First-principles data

PBEsol predicts that the BeBr4Cu2(100) surface [I-42m] (film 11.2 angstroms in thickness) has a conduction band minimum below the vacuum level of 3.41 eV.
PET-OMAD-S (machine-learned potential) predicts that the N5NbY4(110) surface [I4] (film 10.6 angstroms in thickness) (remark: doubtful) has a surface energy of 1.69 J/m².
HSE06 predicts that the Ni5Sc4Zr(101) surface [P4/mmm] (film 6.1 angstroms in thickness) has a calculated band gap of 0.00 eV.
BLYP gives the NiO4V(110) surface [C2/c] (film 13.6 angstroms in thickness) (remark: doubtful: the run may have ended in a false, metastable or unconverged electronic or spin state) an E_vac − EF of 7.29 eV.
HSE06 predicts that the La2LiO6Ta(11-20) surface [R-3] (film 5.7 angstroms in thickness) has a calculated band gap of 4.99 eV.
AM05 predicts that the (101) surface of Nb2Pd [I4/mcm] (9.9 Å film) (remark: doubtful: it includes the strain energy of another functional's geometry) has a surface energy of 2.40 J/m².
BEEF-vdW predicts that a neutral Ir-on-Ti antisite (site 2 of 2) in Ti2Ir2Co2ZnAl [P-4m2] (32-atom cell, from the pure elements) (remark: doubtful: it includes the strain energy of another functional's geometry) has an E_form of 2.69 eV.
PBEsol gives S(C) (next to 3 Nb, 1 Ta and 2 Ti) in C6Nb4TaTi [P1] (on 1 of 18 sublattice sites) an electronic density of states near the Fermi level (within about 0.4 eV) of 0.338 states/eV per atom.
r²SCAN gives the (110) surface of ZrIrNiAl [F-43m] (8.8 Å film) an electronic density of states near the Fermi level (within about 0.2 eV) of 0.622 states/eV per atom.
PBEsol predicts that the MoRu2Si(110) surface [P4/mmm] (film 8.1 angstroms in thickness) has an electronic density of states near the Fermi level (within about 0.2 eV) of 0.776 states/eV per atom.
r²SCAN gives AgPd2Sn2 [P-3m1] an electronic density of states near the Fermi level (within about 0.4 eV) of 0.292 states/eV per atom.
r²SCAN gives Mn substituting for Sn in D019 Ti3Sn [P63/mmc] (25% Mn) (remark: doubtful: the cells may be in different spin or electronic states, so their differences needn't come from the stated change) an electronic density of states near the Fermi level (within about 0.4 eV) of 0.952 states/eV per atom.